First-principles data

* Cu₃AsS₂ (Imm2, no. 44): DFT (r2SCAN) density 5.39 g/cm³, energy above competing phases 108 meV/atom, cohesive energy 3.53 eV/atom, states at Fermi level 0.64 per eV per atom
* KSrTiTaO₆ (Cm, no. 8): r²SCAN+rVV10 density 6.05 g/cm³, energy above competing phases 13 meV/atom, cohesive energy 6.54 eV/atom
* ZrTeS (P2₁/m, no. 11): r²SCAN+rVV10 density 4.92 g/cm³, energy above competing phases 14 meV/atom, cohesive energy 5.24 eV/atom, states at Fermi level 0.04 per eV per atom
* BaLa₂N₆ (I4/mmm, no. 139): DFT (r2SCAN) density 5.88 g/cm³, energy above competing phases 101 meV/atom, cohesive energy 5.11 eV/atom, states at Fermi level 0.32 per eV per atom
* CdZnNi₂Pt₂O₈ (C222₁, no. 20): r²SCAN+U density 8.35 g/cm³, energy above competing phases 9 meV/atom
* TaAsS (Immm, no. 71): r²SCAN+rVV10 density 9.16 g/cm³, energy above competing phases 151 meV/atom, cohesive energy 5.54 eV/atom, states at Fermi level 0.57 per eV per atom
* Sr₂La₂HgZnTl₂ (P-4m2, no. 115): DFT (r2SCAN) density 7.60 g/cm³, energy above competing phases 24 meV/atom, cohesive energy 2.68 eV/atom, states at Fermi level 0.37 per eV per atom
* K₂MgSb (P4/nmm, no. 129): DFT (PBEsol) density 2.32 g/cm³, energy above competing phases 34 meV/atom, states at Fermi level 0.32 per eV per atom
* RbSbO2 (C2/c): r²SCAN+rVV10 density 4.92 g/cm³, cohesive energy 4.01 eV/atom
* GaSe₂ (P2₁/c, no. 14): r²SCAN+rVV10 density 4.98 g/cm³, energy above competing phases 77 meV/atom, cohesive energy 3.31 eV/atom
* Lu₂FeCo₃ (P4₃32, no. 212): DFT (r2SCAN) density 10.77 g/cm³, energy above competing phases 16 meV/atom, cohesive energy 4.78 eV/atom, states at Fermi level 0.95 per eV per atom
* LiDy₄MgHfTaO₁₂ (P-1, no. 2): r²SCAN+rVV10 density 8.69 g/cm³, energy above competing phases 27 meV/atom
* SrSb₂Te₄ (R-3m, no. 166): r²SCAN+rVV10 density 5.84 g/cm³, energy above competing phases 62 meV/atom, cohesive energy 3.12 eV/atom
* Li₂GeO₃ (C2/m, no. 12): DFT (r2SCAN) density 4.45 g/cm³, cohesive energy 4.73 eV/atom; vs experiment: Li2GeO3 (orthorhombic, Cmc21): density = 3.53 g/cm³
* TiMo₂C₃ (P-6m2, no. 187): DFT (r2SCAN) density 7.51 g/cm³, energy above competing phases 11 meV/atom, cohesive energy 6.94 eV/atom, states at Fermi level 0.16 per eV per atom
* KBa2V4Si2N11 (P4bm): DFT (r2SCAN) density 4.17 g/cm³, energy above competing phases 43 meV/atom, cohesive energy 5.40 eV/atom
* ZnMo₂O₄ (Fd-3m, no. 227): r²SCAN+U density 6.34 g/cm³, energy above competing phases -16 meV/atom
* RaPbF₆ (R-3, no. 148): DFT (r2SCAN) density 7.14 g/cm³, energy above competing phases -78 meV/atom, cohesive energy 4.14 eV/atom
* LiRhGeO₄ (Imma, no. 74): DFT (r2SCAN) density 5.63 g/cm³, energy above competing phases -58 meV/atom, cohesive energy 4.86 eV/atom; vs experiment: LiRhGeO4 (spinel): density = 5.55 g/cm³ (X-ray density)
* V₃Zn₂N (P4₁32, no. 213): DFT (r2SCAN) density 7.13 g/cm³, energy above competing phases -40 meV/atom, cohesive energy 4.27 eV/atom, states at Fermi level 0.27 per eV per atom
* MgAlB₆ (Cmce, no. 64): DFT (r2SCAN) density 2.49 g/cm³, energy above competing phases 188 meV/atom, cohesive energy 5.28 eV/atom
* Mg₂BeSi₃P₆ (I-42d, no. 122): DFT (r2SCAN) density 2.32 g/cm³, energy above competing phases 55 meV/atom, cohesive energy 3.91 eV/atom
* Nb₂VO₃ (P4/mmm, no. 123), non-spin-polarized: r²SCAN+U density 6.73 g/cm³, states at Fermi level 0.45 per eV per atom
* SrCa2PbSe4 (P4/mmm): DFT (r2SCAN) density 5.06 g/cm³, energy above competing phases 23 meV/atom, cohesive energy 4.27 eV/atom